Crystal & Symmetry & Case & Method & Remark & Result \\
\hline
hexagonal Zr$_2$AgZn$_6$ & P6/mmm & neutral Zr vacancy, 27-atom supercell, referenced to the pure elements & SevenNet-l3i5 (machine-learned potential) & - & formation enthalpy 1.72 eV \\
Ti2TaW2Mo4 & C2/m & (001) surface, 13.4 Å film & r2SCAN+rVV10+SOC & - & density of electronic states g(E) within roughly 0.2 eV on either side of the Fermi level 0.864 states/eV per atom \\
tetragonal CaZnSiGeN$_4$ & I$\bar{4}$ & - & MACE-MPA-0 (machine-learned potential) & - & VRH shear modulus G 65.46 GPa; Hill-averaged Young's modulus 171.6 GPa; elastic constant C$_{11}$ 267.9 GPa; elastic constant C$_{12}$ 88.86 GPa; elastic constant C$_{13}$ 132.3 GPa; elastic constant C$_{33}$ 152.9 GPa \\
hexagonal CoPt$_2$ & P$\bar{6}$2m & Ni-on-Pt substitution (12-fold site), 1 out of 18 & HSEsol & - & density of electronic states g(E) within roughly 0.4 eV on either side of the Fermi level 0.342 states/eV per atom; spin polarization ratio near the Fermi energy -25.16 %; net spin magnetization integrated over the cell 26.26 Bohr magnetons; largest single-site spin moment (m$_{max}$) 2.463 Bohr magnetons \\
orthorhombic In$_4$Au$_8$BiSb$_3$ & Fmm2 & - & PBEsol & - & mean atomic volume 22.7 Å³ per atom \\
monoclinic ordered MoS$_{0.6}$Se$_{1.4}$ & Cm & neutral Se interstitial, cell size N$_{atoms}$ = 45 & r2SCAN+D3(BJ) & - & max. displacement of host atoms 1.468 Å \\
V14PdIr & Pm-3m & - & PBEsol & - & polycrystalline shear wave velocity 2.629 km s⁻¹; θ$_D$ from elastic constants 375.8 K \\
Fe2P-type Pt$_2$Ge & P$\bar{6}$2m & - & WC & - & density of electronic states g(E) within roughly 0.4 eV on either side of the Fermi level 0.242 states/eV per atom \\
rhombohedral BaBiO$_3$ & - & Y-on-Bi substitution (site 1 of 2), 1 out of 6 & r²SCAN & - & substitution energy E$_{sub}$ -6.84 eV \\
tetragonal Ga$_2$S$_2$Te & I4$_1$md & P-on-Ga substitution, 1 out of 12 & MACE-MPA-0 (machine-learned potential) & - & substitution energy E$_{sub}$ 2.28 eV \\
(100)-oriented tetragonal LaRhPdSi$_2$ surface & I$\bar{4}$m2 & t$_{film}$ = 4.1 Å & r²SCAN & - & average distance from each atom to its closest neighbor 2.463 Å; separation of the film's two opposite outermost atomic planes 2.799 Å; shortest interatomic distance 2.340 Å \\
YCu3O4 & Pm-3n & F substituting for O, 1 in 16 & PBEsol & - & density of electronic states g(E) within roughly 0.4 eV on either side of the Fermi level 0.388 states/eV per atom \\
rhombohedral ScZn$_3$InO$_6$ & R3m & Au-on-Zn substitution (site 3 of 3), 1 out of 9 & HSE06 & doubtful: it includes the strain energy of another functional's geometry & substitution energy E$_{sub}$ 4.83 eV \\
hexagonal Mg$_{14}$CuAl & P$\bar{6}$m2 & neutral Al-on-Mg antisite (next to 2 Cu and 10 Mg), cell size N$_{atoms}$ = 48 & r²SCAN & doubtful: a reported test of magnetic order or of stability may not show what is said of it & max. displacement of host atoms 0.697 Å \\
(110)-oriented tetragonal ordered Ge$_{0.25}$Si$_{0.75}$ surface & I$\bar{4}$2d & 7.8 Å film with H-terminated surfaces & LAK & - & ionization potential 4.91 eV \\
Mg3RuPd2Sn3 & P-62m & Ge substituting for Sn, 1 in 9 & HSEsol & - & density of electronic states g(E) within roughly 0.4 eV on either side of the Fermi level 0.322 states/eV per atom \\
rhombohedral ZrTi$_4$N$_2$ & R$\bar{3}$m & neutral Ti vacancy (site 1 of 2), cell size N$_{atoms}$ = 28 & HSE06 & - & density of electronic states g(E) within roughly 0.4 eV on either side of the Fermi level 0.599 states/eV per atom \\
Sc5Ru4Au & P4/mmm & - & OFR2 & - & density of electronic states g(E) within roughly 0.2 eV on either side of the Fermi level 0.578 states/eV per atom \\
rhombohedral MgAg$_3$Ga$_3$ & R$\bar{3}$ & neutral Ag vacancy, 28-atom supercell, referenced to the pure elements & HSE06 & doubtful: it includes the strain energy of another functional's geometry & formation enthalpy 0.42 eV \\
trigonal CdHgZnS$_3$ & P3m1 & neutral F interstitial defect, cell size N$_{atoms}$ = 24 & PBEsol & - & theoretical maximum gap around the Fermi energy 0.641 eV; theoretical gap between the highest occupied and lowest unoccupied levels 0.000 eV \\
Ag$_3$Sn & - & (0001) thin film, ≈7 Å thick, Sn → Pb substitution at the outermost Sn sites & LDA & doubtful & density of electronic states g(E) within roughly 0.2 eV on either side of the Fermi level 0.416 states/eV per atom \\
(11$\bar{2}$0)-oriented rhombohedral KCd$_2$Zn$_2$As$_3$ surface & R$\bar{3}$m & t$_{film}$ = 10.5 Å & HSE12 & - & ionization potential 4.46 eV \\
rhombohedral CuNbSe$_3$ & R$\bar{3}$ & - & PBEsol+DMFT & - & theoretical E$_g$ 0.00 eV \\
HfAuZn4 & P6/mmm & neutral Au vacancy, 36-atom cell, from the pure elements & PBEsol & - & formation enthalpy 1.91 eV \\
rhombohedral ordered Hg$_{0.5}$Cd$_{0.5}$S$_{0.5}$Te$_{0.5}$ & R3m & P-on-S substitution, 1 out of 7 & PBEsol & - & substitution energy E$_{sub}$ 1.09 eV \\
YAl3O6 & C2/c & - & LDA & doubtful: it includes the strain energy of another functional's geometry & ΔE$_f$ -3.50 eV per atom \\
orthorhombic ordered Hf$_{2.5}$Ti$_{0.5}$Co$_2$Li$_3$ & Amm2 & - & OFR2 & doubtful: it includes the strain energy of another functional's geometry & ΔE$_f$ -0.02 eV per atom \\
TlNiO3 & Pnma & (001) surface, 10.4 Å film & r²SCAN & - & magnetization M 0.20 μ_B/atom \\
hexagonal Zr$_3$PdAu$_2$Zn$_3$ & P$\bar{6}$2m & neutral H interstitial defect, cell size N$_{atoms}$ = 27 & BEEF-vdW & - & density of electronic states g(E) within roughly 0.4 eV on either side of the Fermi level 0.659 states/eV per atom \\
Pt7Cu5 & C2/m & (010) surface, 12.1 Å film & HSE06 & - & WF 4.92 eV \\
cubic MgGa$_3$ & Pm$\bar{3}$m & - & LDA & doubtful & density of electronic states g(E) within roughly 0.4 eV on either side of the Fermi level 0.411 states/eV per atom \\
orthorhombic Cu$_2$MnSiS$_4$ & Pmn2$_1$ & Sb-on-S substitution (site 2 of 3), 1 out of 16 & HSE06 & - & substitution energy E$_{sub}$ 3.05 eV \\